diffusion of the pair of substitutional S and a vacancy on Al sites along the Σ5 (310)[001] symmetric tilt grain boundary in CsCl-type NiAl
functional: r²SCAN
remark: not checked against measurements; the defect's lowest form includes an antisite, and might come apart
ΔE_seg (reference: same defect in bulk NiAl, negative = segregation favored): -1.87 eV

monoclinic ZrO2 (P21/c), F on O's site next to La on Zr's site, charge +1, spin 1/2, on the O site with 3 Zr at a mean 2.09 Å, about C1 symmetry, nucleus: O with 3 Zr at 2.15 to 2.25 Å and 1 La at 2.40 Å, 4.48 Å from the atom with the most spin
functional: r²SCAN on HSE06 geometries
remark: a lower, rearranged state exists; in a test radical the isotropic part was over 25% off the all-electron value
Fermi contact hyperfine coupling a_iso of ¹⁷O: -4.33 MHz
anisotropic part b of the ¹⁷O hyperfine interaction (A∥ = a_iso + 2b): -3.12 MHz